Calculated properties

crystal  space group  method  formation energy [eV atom⁻¹]
cubic V₆WRe  #200  DFT-r2SCAN  -0.07
cubic perovskite rubidium calcium trifluoride  -  DFT-PBE  -3.45
BaAlSnH  P3m1  DFT-HSE06  -0.58
monoclinic Al₃SbSe₄  #11  r2SCAN+rVV10  -0.82
tetragonal RbSc₂NTe₂  #123  r2SCAN+rVV10  -1.55
monoclinic KPd₂H₂  #12  DFT-r2SCAN  -0.16
tetragonal CaGaN  #129  DFT-r2SCAN  -0.86
orthorhombic RbVF₄  #63  r2SCAN+U  -3.20
tetragonal LiMn₂AsS  #129  DFT-r2SCAN  -0.84
hexagonal Lu₆RuTe₂  #189  DFT-PBE  -0.68
BaCuFeSe3  C2221  DFT-r2SCAN  -1.07
trigonal Rb₂Hg₃F₉  #164  DFT-r2SCAN  -1.93